| Formula | System | Functional | Remark | Energy of reaction per attached molecule starting from the unfunctionalised substrate and the gas (negative if downhill) [eV] |
|---|---|---|---|---|
| bare Cu(100) surface | ordered monolayer of the phosphonic acid C11H25O3P (R-PO(OH)2 → RPO3H* + ½ H2, R = undecyl), 5.26 molecules/nm², 2 per cell | BEEF-vdW on rev-vdW-DF2 geometries | not checked against measurements; a proton has passed between the heads, so the equation gives their average form | -1.82 |